{"compound": "Ca2LaPt2PdGa3", "space_group": "Amm2", "method": "DFT (LDA)", "remark": "doubtful: it includes the strain energy of another functional's geometry", "heat of formation [eV atom⁻¹]": -0.88}